Simulation summary

Q: What does HISS give for Al_{i} in AlN (aluminum nitride) (spin magnetic moments of 0 and 1 μB in charge states +1 and 0, respectively)?
A: The configuration-coordinate difference ΔQ between the q = +1 and q = 0 equilibrium geometries is 2.45 amu^½ Å and the peak atomic displacement for the +1/0 charge-state pair is 0.34 Å.

Task: estimate the DFT-HSE06 result for the V_{O}-V_{O} associate in ordered Hf0.5Zr0.5O2 (space group Pc) (O sites coordinated by 2 Hf + 2 Zr (mean bond 2.19 Å) and by 2 Hf + 2 Zr (mean bond 2.19 Å), magnetic moment 1 μB for q = +1 and 0 μB for q = 0, q = +1 in its metastable geometry).
Answer: configuration-coordinate difference ΔQ between the q = +1 and q = 0 equilibrium geometries 2.72 amu^½ Å and peak atomic displacement for the +1/0 charge-state pair 0.14 Å

Q: What does DD-r2SCAN give for C_{O} in HfO2 (hafnia) (space group Pca21) (oxygen site having 4 hafnium neighbours, mean distance 2.18 Å, excess of spin-up over spin-down worth 0 μB at charge +4 and 1 μB at charge +3, charge +3 relaxed to a metastable form) (remark: it has rearranged away from the named sites)?
A: The configuration-coordinate difference ΔQ between the q = +4 and q = +3 equilibrium geometries is 5.78 amu^½ Å and the peak atomic displacement for the +4/+3 charge-state pair is 0.31 Å.

Task: estimate the DFT-HSE06 result for Ni_{i} in alpha-aluminum oxide (spin magnetic moments of 1 and 2 μB in charge states +3 and +2, respectively).
Answer: configuration-coordinate difference ΔQ between the q = +3 and q = +2 equilibrium geometries 1.40 amu^½ Å and peak atomic displacement for the +3/+2 charge-state pair 0.12 Å

Q: What does DFT-r2SCAN give for Os_{Ga} in β-gallium(III) oxide (space group C2/m) (Ga site with 6 O ligands, mean bond length 2.00 Å, net spin moment 2 μB when the charge is +1 and 1 μB when it is 0)?
A: The configuration-coordinate difference ΔQ between the q = +1 and q = 0 equilibrium geometries is 1.25 amu^½ Å and the peak atomic displacement for the +1/0 charge-state pair is 0.09 Å.

Task: estimate the DFT-HSE06 result for the N_{i}-As_{N} associate in GaN (gallium nitride) (spin magnetic moments of 1 and 0 μB in charge states +2 and +1, respectively) (remark: it has rearranged away from the named sites; one charge is never the lowest (negative U); the pair isn't bound at some charges).
Answer: configuration-coordinate difference ΔQ between the q = +2 and q = +1 equilibrium geometries 1.97 amu^½ Å and peak atomic displacement for the +2/+1 charge-state pair 0.13 Å

Q: What does DFT-HSE06 give for N on Si's site next to interstitial C in diamond cubic Si (space group Fd-3m) (net spin 0 μB at charge +1 and 1 μB at charge 0)?
A: The configuration-coordinate difference ΔQ between the q = +1 and q = 0 equilibrium geometries is 1.77 amu^½ Å and the peak atomic displacement for the +1/0 charge-state pair is 0.31 Å.

Task: estimate the HISS result for the H_{i}-P_{Si} associate in α-quartz silica (net magnetization 1 μB (q = -1), 0 μB (q = -2), metastable geometry for q = -2) (remark: one charge is never the lowest (negative U); the pair isn't bound at some charges).
Answer: configuration-coordinate difference ΔQ between the q = -1 and q = -2 equilibrium geometries 6.54 amu^½ Å and peak atomic displacement for the -1/-2 charge-state pair 0.85 Å